First-principles data

- dissociation of Ni(acac)2* into Ni(acac)* and acac* on the Ni(111) surface, acac: acetylacetonate: harmonic transition-state theory on r²SCAN+rVV10//rev-vdW-DF2 (remark: the same calculation in rev-vdW-DF2 missed its lab check on barriers; close to its periodic image, so may depend on the cell's size; no saddle, and the path may rise further) base-10 logarithm of the per-site reverse rate constant in s⁻¹ at 300 °C and unit coverages 10.8, log₁₀ of the surface reaction probability per collision from the gas phase at 300 °C 0.0
- dissociation of Al(Me-amd)I* into AlI* and Me-amd* on Al/Rh-terminated RhAl(110), Me-amd: N,N'-dimethylacetamidinate: harmonic transition-state theory on rev-vdW-DF2 (remark: this method missed its lab check on barriers; DFT didn't follow the whole path) base-10 logarithm of the per-site reverse rate constant in s⁻¹ at 300 °C and unit coverages 11.2
- the reaction Mo(NH2)(OH)* → MoO(NH2)* + H* on Mo/N-terminated β-Mo2N(001): harmonic transition-state theory on r²SCAN+rVV10//rev-vdW-DF2 (remark: the same calculation in rev-vdW-DF2 missed its lab check on barriers) base-10 logarithm of the per-site reverse rate constant in s⁻¹ at 300 °C and unit coverages -1.1
- SiHBr* → SiH* + Br* on the Si-terminated tetragonal WSi2(112) surface: harmonic transition-state theory on r²SCAN+rVV10//rev-vdW-DF2 (remark: the same calculation in rev-vdW-DF2 missed its lab check on barriers) base-10 logarithm of the per-site reverse rate constant in s⁻¹ at 300 °C and unit coverages 7.3
- the reaction OH* → H* + O* on Si-terminated NbSi2(10-12): harmonic transition-state theory on r²SCAN+rVV10//rev-vdW-DF2 (remark: the same calculation in rev-vdW-DF2 missed its lab check on barriers; the surface itself rearranges) base-10 logarithm of the per-site reverse rate constant in s⁻¹ at 300 °C and unit coverages -0.7
- NH3* + F* -> NH2* + HF* on Rh (211): harmonic transition-state theory on rev-vdW-DF2 (remark: this method missed its lab check on barriers) base-10 logarithm of the per-site reverse rate constant in s⁻¹ at 300 °C and unit coverages 8.5
- MoSi2(10-11) surface reaction SiCl3CH3* → SiCl2CH3* + Cl* (hexagonal crystal structure, Si-terminated slab): harmonic transition-state theory on RPBE//rev-vdW-DF2 base-10 logarithm of the per-site reverse rate constant in s⁻¹ at 300 °C and unit coverages 0.1, log₁₀ of the surface reaction probability per collision from the gas phase at 300 °C -16.4
- SiBr4* → SiBr3* + Br* on Mo(321): harmonic transition-state theory on optB88-vdW//rev-vdW-DF2 (remark: the same calculation in rev-vdW-DF2 missed its lab check on barriers; it probably has a faster way to split; no saddle, as the path falls straight to the products; a reactant or product has no intact minimum) base-10 logarithm of the per-site reverse rate constant in s⁻¹ at 300 °C and unit coverages 0.7
- reaction Ti(CH3)Cl2* + AlH3Cl* → TiH(CH3)Cl2* + AlH2Cl* on the Al-terminated Al3Ti(110) surface: harmonic transition-state theory on r²SCAN+rVV10//rev-vdW-DF2 (remark: the same calculation in rev-vdW-DF2 missed its lab check on barriers) base-10 logarithm of the per-site reverse rate constant in s⁻¹ at 300 °C and unit coverages 6.2
- the reaction CCH2CH2CCCH2CHC* → CCH2CH2C* + CCH2CHC* on Ir(211) precovered with 3.7 O per nm², 1.09 nm² cell: harmonic transition-state theory on r²SCAN+rVV10//rev-vdW-DF2 (remark: the same calculation in rev-vdW-DF2 missed its lab check on clean surfaces' barriers) base-10 logarithm of the per-site reverse rate constant in s⁻¹ at 300 °C and unit coverages -0.2
- the reaction Ru(cod)(CO)3* + O* → Ru(CO)3* + cyclo[CH(O)CH2CH2CHCHCH2CH2CH]* on Ru(0001), cod: 1,5-cyclooctadiene: harmonic transition-state theory on r²SCAN+rVV10//rev-vdW-DF2 (remark: the same calculation in rev-vdW-DF2 missed its lab check on barriers; the barrier may be too low, as DFT didn't follow the whole path; a much lower path may exist; only an estimate, as no saddle converged) base-10 logarithm of the per-site reverse rate constant in s⁻¹ at 300 °C and unit coverages -16.0
- reaction Al(CH3)2* + TaBr5* → Al(CH3)2Br* + TaBr4* on the Al-terminated Al3Ta(110) surface: harmonic transition-state theory on r²SCAN+rVV10//rev-vdW-DF2 (remark: the same calculation in rev-vdW-DF2 missed its lab check on barriers) base-10 logarithm of the per-site reverse rate constant in s⁻¹ at 300 °C and unit coverages -0.6
- Al(CH3)3F* → Al(CH3)3* + F* on W(110): harmonic transition-state theory on RPBE//rev-vdW-DF2 (remark: only an estimate, as no saddle converged) base-10 logarithm of the per-site reverse rate constant in s⁻¹ at 300 °C and unit coverages 11.4
- the reaction SiH2I2* → SiHI2* + H* on Co/Si-terminated CoSi(100): harmonic transition-state theory on RPBE//rev-vdW-DF2 (remark: it probably has a faster way to split; an earlier saddle may be higher) base-10 logarithm of the per-site reverse rate constant in s⁻¹ at 300 °C and unit coverages 6.1, log₁₀ of the surface reaction probability per collision from the gas phase at 300 °C 0.0
- the reaction Ta(CH3)2(NH)Cl2* + H* → Ta(CH3)(NH)Cl2* + CH4* on N-terminated ε-TaN(10-11): harmonic transition-state theory on RPBE//rev-vdW-DF2 (remark: a lower path, on which other bonds change too, may exist; a reactant or product has no intact minimum) base-10 logarithm of the per-site reverse rate constant in s⁻¹ at 300 °C and unit coverages -11.6
- the reaction Cu(dmap)* → Cu* + dmap* on Al-terminated θ-CuAl2(001), dmap: 1-dimethylamino-2-propoxide: harmonic transition-state theory on RPBE//rev-vdW-DF2 (remark: the surface itself rearranges; the saddle has no imaginary mode on a rigid slab) base-10 logarithm of the per-site reverse rate constant in s⁻¹ at 300 °C and unit coverages 9.0